ωB97M-V//ωB97X-D3(BJ) run on gas-phase dissociation Hf(tBu)Cl3⁺ → HfCl3⁺ + tBu (remark: not checked against measurements) finished: dissociation energy D_0 = 2.56 eV
ωB97M-V//ωB97X-D3(BJ) run on gas-phase dissociation SnMe(NH2)3⁺ → Sn(NH2)3⁺ + CH3 (remark: not checked against measurements; a structure keeps a stray imaginary mode) finished: dissociation energy D_0 = 1.13 eV
ωB97M-V//ωB97X-D3(BJ) run on bond cleavage in isolated SnF(NH2)2⁻ giving SnF(NH2)⁻ + NH2 (remark: not checked against measurements) finished: dissociation energy D_0 = 3.16 eV
ωB97M-V//ωB97X-D3(BJ) run on GeH2Cl2⁻(g) → GeHCl2⁻(g) + H(g) (remark: not checked against measurements) finished: dissociation energy D_0 = 1.31 eV
ωB97M-V//ωB97X-D3(BJ) run on gas-phase dissociation Co(acac)2⁺ → Co(acac) + acac⁺ (rearranged), acac: acetylacetonato (remark: not checked against measurements) finished: dissociation energy D_0 = 5.08 eV
ωB97M-V//ωB97X-D3(BJ) run on gas-phase dissociation Sb(iPr)Cl2⁻ → SbCl2⁻ + iPr (remark: not checked against measurements; a ground state's spin is unsure) finished: dissociation energy D_0 = 1.98 eV
ωB97M-V//ωB97X-D3(BJ) run on reaction Co(CO)2(NO)(NH3)⁺(g) → Co(CO)(NO)(NH3)(g) + CO⁺(g) (remark: not checked against measurements; spin-contaminated) finished: dissociation energy D_0 = 8.61 eV
ωB97M-V//ωB97X-D3(BJ) run on Cl⁺ elimination from InCl(NH2)⁺ in vacuum to yield In(NH2) (remark: not checked against measurements) finished: dissociation energy D_0 = 7.86 eV
ωB97M-V//ωB97X-D3(BJ) run on gas-phase dissociation ZnMeBr⁻ → ZnBr⁻ + CH3 (remark: not checked against measurements) finished: dissociation energy D_0 = 1.18 eV
ωB97M-V//ωB97X-D3(BJ) run on gas-phase dissociation ScH(NHMe)2⁺ (rearranged) → Sc(NHMe)2⁺ + H (remark: not checked against measurements) finished: dissociation energy D_0 = 2.13 eV
ωB97M-V//ωB97X-D3(BJ) run on gas-phase dissociation Ga(C5Me5)Me2⁻ (rearranged) → GaMe2 + C5Me5⁻ (remark: not checked against measurements) finished: dissociation energy D_0 = 1.47 eV
ωB97M-V//ωB97X-D3(BJ) run on unimolecular decomposition of the free AlH2(SH) cation to H + AlH(SH)⁺ (remark: not checked against measurements) finished: dissociation energy D_0 = 0.92 eV
ωB97M-V//ωB97X-D3(BJ) run on gas-phase dissociation AlCl3(PH3)⁺ (in loosely held pieces) → AlCl2(PH3) + Cl⁺ (remark: not checked against measurements; DFT may falsely share the charge between the ion's pieces) finished: dissociation energy D_0 = 8.35 eV
ωB97M-V//ωB97X-D3(BJ) run on H⁺ elimination from HCOOH⁺ in vacuum to yield O2CH, parent molecule: formic acid (remark: not checked against measurements) finished: dissociation energy D_0 = 7.07 eV
ωB97M-V//ωB97X-D3(BJ) run on gas-phase dissociation HfCp(OMe)3⁻ → Hf(OMe)3⁻ + Cp (remark: not checked against measurements; the ion is at best metastable) finished: dissociation energy D_0 = 3.06 eV
ωB97M-V//ωB97X-D3(BJ) run on reaction PtCl2(CO)⁺(g) → PtCl2(g) + CO⁺(g) (remark: not checked against measurements) finished: dissociation energy D_0 = 5.82 eV